First-principles data

At the r2SCAN+rVV10 level, β-Ni2P2O7(110) (5.0 Å thick film) (remark: not the ground state) shows a magnetic moment of 0.4 μB/atom.

At the HSE06@PBE level, the (10-10) surface of ZnTe (space group P63mc) (11.1 Å film) shows an ionization potential of 5.6 eV. Experimentally, ZnTe (phase not stated) has an ionisation energy of 5.76 eV (photothreshold).

At the HSE level, the (110) surface of IrGe (space group Pnma) (6.0 Å film) (remark: doubtful: it includes the strain energy of another functional's geometry) shows a surface energy γ of 1.8 J m⁻².

At the r²SCAN level, SnGe8Si3 (space group P3m1, trigonal) shows a cell parameter a of 4.010 Å and a unit cell dimension c of 19.85 Å.

According to r²SCAN, a neutral Sn interstitial in SnZnO2 (space group Pm) (32-atom cell) (remark: doubtful: the result may have an error that comes from the set-up or the analysis) has a largest atomic shift in the host crystal of 1.868 Å.

At the TM level, a titanium dopant on a hafnium site in NbHf2C3 (space group P-3m1, trigonal) (1/8 substitution) shows a substitution energy E_sub of 0.5 eV.

At the SevenNet-l3i5 (machine-learned potential) level, ordered Mg2Hf0.5Zr0.5FeRh4 (space group I4/mmm, tetragonal) shows a bulk modulus B of 144 GPa.

At the BLYP level, AgBaSi (space group Immm, orthorhombic) (remark: doubtful: it includes the strain energy of another functional's geometry) shows a formation energy of -0.4 eV atom⁻¹.

According to vdW-DF3-opt1, Au2GeBi2(010) (space group P-1, triclinic) (12.0 Å thick film) has a DOS near EF (about ±0.2 eV) of 0.469 states/eV per atom.

According to HISS, an osmium dopant on an iron site in FeCoScSi2 (space group I-4m2, tetragonal) (1/5 substitution) has a DOS near EF (about ±0.4 eV) of 0.291 states/eV per atom.

At the GGA-PBEsol level, ordered Co3Si0.5Ge1.5 (space group Cm, monoclinic) shows an average volume per atom of 12 Å^3/atom.

At the HSE12 level, neutral selenium on the tellurium site in ordered ScTe0.5Se0.5 (space group P-6m2, hexagonal) (calculated in a cell of 48 atoms) shows a DOS near EF (about ±0.4 eV) of 0.428 states/eV per atom.

According to HSE, the (11-20) surface of La4Te3S (space group R-3m) (10.9 Å film) has a DOS near EF (about ±0.2 eV) of 0.588 states/eV per atom.

At the GW (G₀W₀@HSE06) level, neutral gallium on the yttrium site (site 1 of 2) in GaYO3 (space group C2/c, monoclinic) (calculated in a cell of 40 atoms) shows a calculated max. energy gap near EF of 5.427 eV and a calculated highest occupied to lowest unoccupied eigenvalue gap of 5.427 eV.

According to HSE, Sn2IrEu(010) (space group Cmcm, orthorhombic) (16.5 Å thick film) has a calculated E_gap of 0.0 eV.

According to vdW-DF3-opt2, Ca2Ir2RuAu (space group C2/m) has an average volume per atom of 18 Å^3/atom.